Computed values

trigonal Mo4Al2Nb3 (space group P-3m1, #164) was studied in PBEsol, where its density of states within about 0.2 eV of the Fermi energy equals 0.657 states/eV per atom, its arithmetic mean of the Voigt and Reuss shear moduli equals 71.51 GPa, its E_VRH equals 191.2 GPa, its elastic constant C11 equals 299.0 GPa, its elastic constant C12 equals 163.4 GPa and its elastic constant C13 equals 124.2 GPa. tetragonal Al2Co3 (space group P4/mmm, #123) was studied in MGGAC, where its density of states within about 0.2 eV of the Fermi energy equals 0.475 states/eV per atom, its spin polarisation near the Fermi level equals -42.12 % and its largest local spin magnetic moment μ_spin equals 2.138 μB. tetragonal Au2CoMgB (space group P4/mmm, #123) was studied in PBEsol+SOC, where its density of states within about 0.2 eV of the Fermi energy equals 0.564 states/eV per atom, its largest local spin magnetic moment μ_spin equals 1.009 μB and its highest atom-resolved orbital moment m_L in absolute value equals 0.114 μB. Fe3Si (space group Fm-3m) was studied in HSE06, where its density of states within about 0.2 eV of the Fermi energy equals 0.654 states/eV per atom, its spin polarisation near the Fermi level equals -65.53 % and its largest local spin magnetic moment μ_spin equals 2.937 μB. Experimentally, it has an ordered moment of 2.2 μB (DO3, for Fe, B site). hexagonal Co6FeGe (space group P-6m2, #187) was studied in HSE06 (remark: doubtful: the run may have ended in a false, metastable or unconverged electronic or spin state), where its density of states within about 0.2 eV of the Fermi energy equals 0.293 states/eV per atom, its spin polarisation near the Fermi level equals -19.05 % and its largest local spin magnetic moment μ_spin equals 3.193 μB. tetragonal PtFe2W (space group I-4m2, #119) was studied in LDA, where its density of states within about 0.2 eV of the Fermi energy equals 0.966 states/eV per atom, its mean Fermi speed equals 3.011 10⁵ m/s, its spin polarisation near the Fermi level equals -10.66 %, its largest local spin magnetic moment μ_spin equals 1.650 μB, its MAE per atom (> 0 for easy axis) equals 0.178 meV atom⁻¹ and its magnetocrystalline anisotropy energy density (positive for an easy axis) equals 2.281 MJ/m³. tetragonal NbPb2O4 (space group I4/mmm, #139) was studied in PBEsol, where its density of states within about 0.2 eV of the Fermi energy equals 0.375 states/eV per atom. Sc4Te3Se (space group Cmmm) (+2.4% uniaxial strain along [100], other dimensions held) was studied in PBEsol, where its density of states within about 0.2 eV of the Fermi energy equals 0.625 states/eV per atom, its ΔE vs. the undeformed cell equals 4.293 meV atom⁻¹ and its stress along the uniaxial loading direction (positive for tension) equals 2.643 GPa. monoclinic NbTaN (space group Cm, #8) (+0.75% biaxial strain in the (001) plane) was studied in PBEsol, where its density of states within about 0.2 eV of the Fermi energy equals 0.367 states/eV per atom and its direction-averaged in-plane stress σ_ip (positive for tension) equals 3.387 GPa. NiAgPd2In2 (space group P3m1) (+2% biaxial strain in the (11-20) plane, other dimensions held) was studied in optB86b-vdW, where its density of states within about 0.2 eV of the Fermi energy equals 0.462 states/eV per atom. tetragonal Pt3Co (space group P4/nmm, #129) was studied in LDA, where its density of states within about 0.2 eV of the Fermi energy equals 1.419 states/eV per atom, its spin polarisation near the Fermi level equals -10.53 %, its MAE per atom (> 0 for easy axis) equals 0.102 meV atom⁻¹, its magnetocrystalline anisotropy energy density (positive for an easy axis) equals 1.192 MJ/m³ and its orbital magnetic moment of the most magnetic element equals 0.056 μB. As measured, Co0.25Pt0.75 (alloy, disordered fcc, Fm-3m) has a magnetic anisotropy constant of 0.25 MJ/m³ (perpendicular anisotropy energy, (111)-textured 200 Å-class film grown at 200 °C on Pt underlayer). Ti2FeRuCo2Al2 (space group P-4m2) was studied in LDA, where its density of states within about 0.2 eV of the Fermi energy equals 0.141 states/eV per atom. Within HSE06, tetragonal Ni4PtFe2Mn (space group P4/mmm, #123) is found to have a density of states within about 0.2 eV of the Fermi energy of 0.369 states/eV per atom, a spin polarisation near the Fermi level of -39.35 % and a largest local spin magnetic moment μ_spin of 3.754 μB. hexagonal WV2CrN4 (space group P-6m2, #187) was studied in r2SCAN, where its density of states within about 0.2 eV of the Fermi energy equals 0.553 states/eV per atom. Within PBEsol+SOC, rhombohedral Co3AlSc2 (space group R-3m, #166) is found to have a density of states within about 0.2 eV of the Fermi energy of 1.180 states/eV per atom. tetragonal MnNi3Y2Ge4 (space group P-4m2, #115) was studied in r2SCAN, where its density of states within about 0.2 eV of the Fermi energy equals 0.464 states/eV per atom, its spin polarisation near the Fermi level equals 1.46 % and its largest local spin magnetic moment μ_spin equals 3.564 μB. Within HSE06, SmNiSi (space group I41md) is found to have a density of states within about 0.2 eV of the Fermi energy of 0.538 states/eV per atom, a spin polarisation near the Fermi level of 16.63 % and a largest local spin magnetic moment μ_spin of 5.114 μB. Within r2SCAN, tetragonal Cu2NiRh3 (space group P4mm, #99) is found to have a density of states within about 0.2 eV of the Fermi energy of 1.187 states/eV per atom. tetragonal Ru2CeAs2 (space group I4/mmm, #139) (+2% biaxial strain in the (001) plane) was studied in PBEsol+SOC, where its density of states within about 0.2 eV of the Fermi energy equals 1.362 states/eV per atom, its largest local spin magnetic moment μ_spin equals 0.495 μB and its highest atom-resolved orbital moment m_L in absolute value equals 0.409 μB. Within r2SCAN, monoclinic NiIrZr2Ge4 (space group Pm, #6) (+3% uniaxial strain along [001], other dimensions held) is found to have a density of states within about 0.2 eV of the Fermi energy of 0.332 states/eV per atom, a ΔE vs. the undeformed cell of 10.18 meV atom⁻¹ and a stress along the uniaxial loading direction (positive for tension) of 6.183 GPa. hcp Co (-2.4% uniaxial strain along [1-100]) was studied in TM, where its density of states within about 0.2 eV of the Fermi energy equals 0.843 states/eV per atom, its spin polarisation near the Fermi level equals -66.11 %, its largest local spin magnetic moment μ_spin equals 1.635 μB, its ΔE vs. the undeformed cell equals 5.260 meV atom⁻¹ and its stress along the uniaxial loading direction (positive for tension) equals -6.193 GPa. As measured, unstrained Co (P63/mmc) has an ordered moment of 1.72 μB (for Co, 0 K, neutron diffraction). rhombohedral Y2AsTe (space group R-3m, #166) was studied in HSE06 (remark: doubtful), where its density of states within about 0.2 eV of the Fermi energy equals 0.338 states/eV per atom and its mean Fermi speed equals 6.676 10⁵ m/s. Within PBEsol, orthorhombic MgCa3 (space group Cmcm, #63) (+0.75% uniaxial strain along [001]) is found to have a density of states within about 0.2 eV of the Fermi energy of 1.295 states/eV per atom. tetragonal ordered PbTe0.5Se0.5 (space group P4/mmm, #123) (on the lattice of Ba2TeSe) was studied in r2SCAN+rVV10, where its density of states within about 0.2 eV of the Fermi energy equals 0.441 states/eV per atom and its mean Fermi speed equals 3.197 10⁵ m/s.